Calculated properties

Calculations on interstitial H near the interface of amorphous Al2O3 on amorphous InGaZn4O7 (1.7 Å into the amorphous InGaZn4O7 from interface 2, bonded to 1 O at charge +1, bonded to 2 Zn at charge -1) with HSE06 (remark: one site in one model) yield a net spin moment (charge state 0) of 1 μB, an intrinsic atomic orbital (IAO) charge of the H atom (charge state 0) of -0.06 e and a largest Hirshfeld spin of one atom, on H (charge state 0) of 0.51 μB.
Calculations on a Zn atom (bonded to 4 O; 2.65 Å from the defect) at interstitial H (charge -1; as H on metal; nearest metals Zn at 1.7 Å, Zn at 1.7 Å, Zn at 2.6 Å, Zn at 2.6 Å and Zn at 2.7 Å) in In-Zn-O in the amorphous phase (In:Zn at. ratio 1:3) with r2SCAN (remark: not checked against measurements; a learned potential made the glass; usually not the lowest form at this charge; without the cell's charged background, about 0.2 eV higher per unit of positive charge; with the core hole its sign may differ) yield an initial-state Zn 1s binding-energy shift (relative to its element's mean in the defect-free film) of -0.41 eV and an initial-state Zn 1s binding-energy shift (relative to the same atom without the defect) of -0.04 eV.
With r2SCAN with half a core hole, we obtain for a hydroxyl's O at interstitial H (charge +1) in amorphous-phase InGaZnO4 (remark: such values missed their lab check; a learned potential made the glass; some sites aren't minima in HSE06; some sites include a lasting rearrangement of the glass) a shift of the centroid of the O K-edge absorption (relative to the same atom without the defect, mean over the 8 sites where it's bonded to 1 In and 1 Ga) of 1.41 eV, a shift of the centroid of the O K-edge absorption (relative to the same atom without the defect, mean over the 8 sites where it's bonded to 1 In, 1 Ga and 1 Zn) of 1.17 eV, a shift of the centroid of the O K-edge absorption (relative to the same atom without the defect, mean over the 4 sites where it's bonded to 1 In and 1 Zn) of 1.13 eV and a shift of the centroid of the O K-edge absorption (relative to the same atom without the defect, mean over the 11 sites where it's bonded to 1 In and 2 Zn) of 1.39 eV.
Calculations on the adsorbed product of the step O-SiMe2(NMe2)* + O3 → O-SiMe2(NMeCH2-OOOH)* (earlier: SiMe2(NMe2)2 binds at O-H and loses NMe2 as HNMe2) on α-cristobalite SiO2(101) slab with single (Q3) silanols at a coverage of 4.9 nm⁻² (θ = 0.61 nm⁻²) with r2SCAN on r2SCAN+rVV10 geometries (remark: the product may have lower forms) yield a shift of the vacuum level by the adsorbate (relative to the adsorbate-free surface) of -0.61 eV.
With DD-RSH-CAM, we obtain for vanadium substituting for Hf in HfO2 [Pca21, orthorhombic] (remark: a charge may not be stable; the carriers may be the host's own; this method missed its lab check) a lowest stable charge of -3 e.
With r2SCAN + transition-state theory, we obtain for amorphous indium gallium zinc oxide (In:Ga:Zn = 1:3:6 in atomic ratio) with interstitial hydrogen (number of atoms: 154, sample index: 5) (remark: a learned potential made the glass; the activation energy is too high, to judge by measurements) a log10 of the defect's diffusivity in cm²/s (charge +1, at 100 °C) of -16.4, a log10 of the defect's diffusivity in cm²/s (charge +1, at 200 °C) of -13.4, a log10 of the defect's diffusivity in cm²/s (charge +1, at 300 °C) of -11.5 and a log10 of the defect's diffusivity in cm²/s (charge +1, at 400 °C) of -10.1.
With ωB97M-V/SMD//B3LYP-D4 with 12 explicit outer waters plus a DLPNO-CCSD(T) correction found without them, we obtain for the aqueous equilibrium [Si(C2H4NO2)(OH)3] + H2O ⇌ [Si(C2H4NO2)(OH)4]⁻ + H⁺ (ligand, in any protonation state: glycinate) (remark: the same calculation in ωB97M-V/SMD missed its lab check; the method's mean absolute error on like measurements is 1.9 log units) a pKa at 25 °C of 9.2.
Calculations on the gas-phase reaction Hf(NMe2)3(OiPr) → Hf(NMe2)2(OiPr) + NMe2 with a collision-limit estimate on ωB97M(2)//PBE0-D3(BJ) (remark: not checked against measurements) yield a log10 of an upper bound on the high-pressure rate constant in s⁻¹ (200 °C) of -23.4, a log10 of an upper bound on the high-pressure rate constant in s⁻¹ (300 °C) of -15.8 and a log10 of an upper bound on the high-pressure rate constant in s⁻¹ (400 °C) of -10.5.
Calculations on the point defect W_i in wurtzite AlN with r2SCAN yield a Bader charge of the W atom (defect charge +1) of 0.23 e and a Bader charge of the W atom (defect charge 0) of -0.42 e.
Calculations on the point defect W_i in CaF2 [Fm-3m, cubic] with r2SCAN with HSE06 band edges (remark: a lower state may be missing; a further charge may be stable) yield a lowest stable charge of 0.00 e.
Calculations on antipolar orthorhombic (Pbca) HfO2 with Zr on 50% of the cation sites (stress-free, one quasi-random Hf16Zr16O64 cell) with LDA yield a shortest edge of the pseudocubic cell of 4.968 Å, a middle edge of the pseudocubic cell of 5.016 Å and a longest edge of the pseudocubic cell of 5.194 Å.
Calculations on gaseous AlH(NMe3) (name: hydrido(trimethylamine)aluminium) with B2GP-PLYP-D3(BJ)//ωB97X-D3(BJ) (remark: not checked against measurements) yield a vertical ionization energy of 6.44 eV and an adiabatic ionization energy of 6.08 eV.
With PBE0-D3(BJ)/SMD//B3LYP-D4 with no outer waters, we obtain for the aqueous conversion of [MoF3(OH)2(H2O)]⁻ (distorted octahedral, triplet) to [MoOF3(H2O)2]⁻ (octahedral, singlet) (balancing H2O in the liquid state) (remark: not checked against measurements) a standard Gibbs energy change at 25 °C of 64.4 kJ/mol.
Calculations on Cu self-diffusion along the coincidence interface of Cu(111) with C-terminated 3C-SiC(-1-1-1) (lattices matched 13:9 by surface cells, in-plane rotation 13.9°, SiC lattice strained to fit by -1.4% and -1.4%) with r2SCAN (remark: this method missed its lab check; an idealized interface; may depend on the cell's width) yield an activation energy in the easiest direction minus the bulk's of -0.84 eV.
Calculations on a Zn atom (bonded to 5 O at 1.96 to 2.21 Å) in amorphous In-Zn oxide (In:Zn = 1:2) (defect-free, quenched sample 1) with r2SCAN (remark: such values missed their lab check; a learned potential made the glass) yield a quadrupole coupling C_Q of ⁶⁷Zn of 12.6 MHz and a field-gradient asymmetry η of 0.73.
With r2SCAN-D4//ωB97X-D3(BJ), we obtain for the Rh(OH) + Cl⁺ + 2e⁻ channel in the electron ionization of gas-phase RhCl(OH) (remark: not checked against measurements) a thermochemical threshold energy at 0 K of 16.75 eV.
Calculations on the gas-phase dissociation AsCl2(NEt2) → AsCl2 + NEt2 with B2GP-PLYP-D3(BJ)//ωB97X-D3(BJ) (remark: not checked against measurements) yield a bond dissociation energy at 0 K of 2.59 eV.
Calculations on an O atom (bonded to 2 In, 1 Ga and 1 Zn at 1.81 to 2.34 Å) in amorphous InGaZnO_x (In/Ga/Zn molar ratio 1/2/1) (pristine, quenched model 2) with r2SCAN (remark: such values missed their lab check; a learned potential made the glass) yield a quadrupole coupling C_Q of ¹⁷O of -3.18 MHz and a field-gradient asymmetry η of 0.82.
With transition-state theory on optB88-vdW//r2SCAN+rVV10, we obtain for the reaction Ru(tmm)(CO)3 → Ru(tmm)(CO)2* + CO (Ru(tmm)(CO)3 = tricarbonyl(trimethylenemethane)ruthenium) at a full inhibitor layer of pivalic acid (bound by tBuCOOH + NH2* → C5H9O2* + NH3; 3.4 per nm²), less one molecule per cell, on amorphous Si3N4 with surface densities of 4.3 NH2 and 4.3 NH per nm² (10 Pa gas pressure, 1.16 nm² cell) (remark: not checked against measurements; an unconfirmed saddle; its edge-sharing tetrahedra may be unusually reactive; one patch of a glass that a learned potential made; the slab has a lower form; with estimated vibrations) a log10 of the rate constant of the reaction from the adsorbed state in s⁻¹ (250 °C) of -13.2.
Calculations on the initial uptake of RuO4 after the inhibitor CF3COOH (100 Pa; a full layer wherever it stays) on bare Ru(0001) vs. methylated a-SiO2 as a SiOCH model (2.8 nm⁻² Si-CH3, 1.4 nm⁻² OH) (precursor partial pressure 10 Pa) with transition-state theory on optB88-vdW//r2SCAN+rVV10 (no better than guessing on published processes) (remark: r2SCAN+rVV10 missed its lab check on sticking probabilities; first steps on ideal surfaces, not a film's selectivity; one patch of a glass that a learned potential made; the slab may have a lower form; this approach missed its lab check on selectivity) yield a log10 of the uptake rate on Ru(0001) over that on SiOCH (150 °C) of -24.9.
Calculations on the gas-phase dissociative ionization e⁻ + Hdmamp → dmamp⁺ (rearranged) + H + 2 e⁻ (parent molecule: 1-dimethylamino-2-methyl-2-propanol, dmamp: 1-dimethylamino-2-methyl-2-propoxyl radical) with PBE0-D3(BJ)//ωB97X-D3(BJ) yield a thermochemical threshold energy at 0 K of 9.06 eV.
Calculations on an In atom (bonded to 6 O at 2.06 to 2.45 Å) (the higher in coupling of 2 such) in amorphous InGaZnO_x (In/Ga/Zn molar ratio 2/2/1) (pristine, quenched model 6) with HSE06 on r2SCAN geometries (remark: such values missed their lab check, which had only other elements; a learned potential made the glass) yield a quadrupole coupling C_Q of ¹¹⁵In of 359 MHz.
With PBE0-D3(BJ), we obtain for the gas-phase reaction MoCl5(NHMe) → MoCl5 + NHMe a Mo-N distance to the leaving ligand in the reactant of 1.932 Å, a total Wiberg-Mayer bond order to the leaving ligand of 1.15, a relaxed force constant of the bond that breaks of 299 N/m, a Bader charge on the leaving ligand in the reactant of -0.11 e and an electronic dissociation energy to unrelaxed fragments of 242 kJ/mol.
Calculations on an N atom (bonded to 6 Ti at 2.13 to 2.18 Å; 3.5 Å into the electrode from the electrode's outer plane that the polarization points towards) in a stack of TiN(111)/orthorhombic Hf0.5Zr0.5O2/TiN(111) stack with PBEsol ΔSCF on r2SCAN geometries (remark: atoms' shifts narrowly missed their lab check; one small model of the interface; the stack's own moments are left out) yield a core-level N 1s binding energy (from the Fermi level, calibrated to one measured line) of 397.32 eV, a core-level N 1s binding-energy shift (relative to the mean line inside the electrode) of 0.00 eV, an initial-state part of the N 1s shift (relative to the mean line inside the electrode) of 0.00 eV and a final-state (screening) part of the N 1s shift (relative to the mean line inside the electrode) of 0.00 eV.